OsSm₃ (#62) was studied in r2SCAN, where its bulk modulus equals 59 GPa.

Within r2SCAN, Nb₂Ru₃Si₂ (#160) is found to have a bulk modulus of 237 GPa.

Ba₂CaSe₄Sr (#10) was studied in r2SCAN+rVV10, where its bulk modulus equals 45 GPa.

YPt3Al9 (R32) was studied in r2SCAN, where its bulk modulus equals 128 GPa.

Within r2SCAN, CuIrNiSr (#160) is found to have a bulk modulus of 92 GPa.

O₇TeThW (#14) was studied in r2SCAN, where its bulk modulus equals 101 GPa.

Within r2SCAN, C₂CoNd (#9) is found to have a bulk modulus of 170 GPa.

Within r2SCAN, Cs2Cu3SnF12 (R-3m) is found to have a bulk modulus of 39 GPa.

Within r2SCAN+rVV10, W3MoTe6Se2 (P-6m2) is found to have a bulk modulus of 43 GPa.

Within r2SCAN, LaCuGe (P-6m2) is found to have a bulk modulus of 83 GPa.

Within r2SCAN, Ti4AgIn (Cmmm) is found to have a bulk modulus of 109 GPa.

Within r2SCAN, Al₂Ni₉Ru (#123) is found to have a bulk modulus of 204 GPa.